α-Si3N4 in P31c, Ga substituting for Si (site 1 of 2), 1 in 12
functional: PET-OMat-S (machine-learned potential)
substitution energy: 3.06 eV

TiNbB2 in Amm2, Zr substituting for Nb, 1 in 7
functional: r²SCAN
substitution energy: 0.63 eV

CaS in R3̄m, rhombohedral, Cl substituting for S (ClS), +1.2% biaxial strain in the (111) plane, 1/16 doping
functional: PET-OMat-S (machine-learned potential)
substitution energy: 0.19 eV

SnCdSi₂O₇ in C2, monoclinic, Bi substituting for Si (BiSi), substitution level 1/6
functional: PBEsol
remark: doubtful
substitution energy: 7.24 eV

IrCu6Al in R-3m, Sn substituting for Al, 1 in 4
functional: SevenNet-0 (machine-learned potential)
substitution energy: 0.95 eV

Sn₃NbS₆Se₂ in P3̄m1, trigonal, I substituting for Se (ISe), substitution level 1/6
functional: PET-MAD-S 1.6 (machine-learned potential)
remark: doubtful: it includes the strain energy of another functional's geometry
substitution energy: 0.11 eV

fluorite-type CoSi₂, Ni substituting for Co (NiCo), substitution level 1/8
functional: PBEsol
substitution energy: 0.03 eV

δ3-MoN, Sb substituting for Mo (SbMo) (site 2 of 2), substitution level 1/16
functional: PBE
substitution energy: 5.42 eV

Ga₃P₂As in P3m1, trigonal, Fe substituting for Ga (FeGa) (next to 4 P), substitution level 1/12
functional: PBEsol
remark: doubtful
substitution energy: 1.66 eV

Cd₃S₂Se in P3̄m1, trigonal, As substituting for S (AsS), substitution level 1/8
functional: LDA
remark: doubtful: it includes the strain energy of another functional's geometry
substitution energy: 1.92 eV

Al₃InAs₄ in I4/mmm, tetragonal, Cd substituting for Al (CdAl) (site 2 of 2), substitution level 1/12
functional: PBEsol
substitution energy: 0.74 eV

Al₅Sb₄Bi in I4̄m2, tetragonal, Te substituting for Bi (TeBi), substitution level 1/5
functional: PBE
remark: doubtful
substitution energy: -0.15 eV

Nb₂HfCN₂ in P3̄m1, trigonal, O substituting for C (OC), substitution level 1/4
functional: PBEsol
substitution energy: -2.61 eV

quartz-type GeO₂, Br substituting for O (BrO), substitution level 1/18
functional: MACE-MPA-0 (machine-learned potential)
substitution energy: 3.05 eV

MoTaSe₂Te₂ in P3m1, trigonal, Br substituting for Te (BrTe) (next to 3 Ta), substitution level 1/8
functional: r2SCAN+D3(BJ)
substitution energy: -1.33 eV

Sn₂S₃Se in Imm2, orthorhombic, As substituting for S (AsS) (site 2 of 3), substitution level 1/12
functional: r²SCAN
substitution energy: 1.92 eV

TiHf₃N₄ in Pm3̄m, cubic, Zr substituting for Ti (ZrTi), substitution level 1/4
functional: PBE
substitution energy: -0.11 eV

In3AlN4 in Pm, Ge substituting for Al, 1 in 4
functional: r2SCAN+D3(BJ)
substitution energy: 3.05 eV

MoTiS₂Se₂ in P3m1, trigonal, Cl substituting for S (ClS) (next to 3 Mo), substitution level 1/8
functional: LDA
remark: doubtful: it includes the strain energy of another functional's geometry
substitution energy: 0.40 eV

CaPd2Ge2 in I4/mmm, Pb substituting for Ge, 1 in 10
functional: LDA
remark: doubtful: it includes the strain energy of another functional's geometry
substitution energy: 0.98 eV

Li2Mg3As2S in P4/mmm, Br substituting for S, 1 in 4
functional: PET-MAD-S 1.6 (machine-learned potential)
substitution energy: 0.73 eV

In₂AsSb in P4̄m2, tetragonal, Sn substituting for As (SnAs), substitution level 1/8
functional: PBE+D3(BJ)
remark: doubtful: it includes the strain energy of another functional's geometry
substitution energy: 0.80 eV

Sc₇YN₈ in P2/m, monoclinic, O substituting for N (ON) (site 2 of 4), substitution level 1/16
functional: PBEsol
substitution energy: -3.20 eV

La2PbS4 in I-42d, Au substituting for Pb, 1 in 4
functional: LAK
remark: doubtful: it includes the strain energy of another functional's geometry
substitution energy: 2.32 eV